DFT results

HSE06 gives Na₂Sc₂Sb₂O (I4/mmm, no. 139) a computed Eg (direct) of 0.15 eV and a computed band gap with SOC of 0.00 eV.
HSE06 predicts that RbNa₄Br₅ (C2/m, no. 12) has a computed Eg (direct) of 5.35 eV, a computed band gap with SOC of 5.17 eV and a computed minimum direct band gap with spin-orbit coupling of 5.17 eV.